Computed values

| Formula | Case | Method | Remark | Lowest-formation-energy charge state with the Fermi level at the valence band edge of amorphous InGaZnO4 [e] | q at E_F = E_CBM of amorphous InGaZnO4 [e] |
|---|---|---|---|---|---|
| N-on-O substitutional defect near the amorphous Al2O3/amorphous InGaZnO4 heterointerface | 2.5 Å into the amorphous InGaZnO4 from interface 1 | TASK | one site in one model; shallow levels aren't counted; includes a wider rearrangement of the stack; its depth differs with its charge | 3 | -1 |
| O vacancy in the vicinity of the a-InGaZnO4/a-SiO2 interface (model no. 2) | 6.6 Å into the amorphous InGaZnO4 from interface 1, at a site bonded to 3 Ga + 1 In | HSE | one site in one model; shallow levels aren't counted; a nearby site is lower; a lower state of another sort isn't counted; a lower structure may be missing | 2 | 0.00 |